First-principles data

chromium mononitride (CrN) [I4/mmm], P = 2.5 GPa
functional: DFT-PBEsol
remark: doubtful
electronic DOS in a window of about ±0.4 eV centered on the Fermi energy: 0.642 states/eV per atom

O6OsTc [P4/mmm], uniaxial [001] strain of +1%
functional: PET-OMAD-S (machine-learned potential)
strain energy: 2.171 meV atom⁻¹
uniaxial stress (+ tensile, − compressive): 5.346 GPa

AlAs2Ga5P4 [P3m1]
functional: DFT-PBE
c13: 25.84 GPa
c33: 159.5 GPa
c44: 39.40 GPa

SSeZr [P3m1]
functional: PBE+D3(BJ)
E_form: -1.5 eV per atom

titanium orthosilicate (TiSiO4) [Cmmm]
functional: PET-OMat-S (machine-learned potential)
frequency of the lowest Γ-point optical mode (negative values denote imaginary frequencies): 91.76 1/cm

Al2InGaO6 [R3]
functional: DFT-PBEsol
me*: 0.29 m₀

MoO6Te [P4/mmm], P = 2.5 GPa
functional: DFT-PBEsol
electronic DOS in a window of about ±0.2 eV centered on the Fermi energy: 0.090 states/eV per atom

Ge2Si [Imm2], at 4 GPa
functional: PET-MAD-S 1.6 (machine-learned potential)
V/N: 21 A^3/atom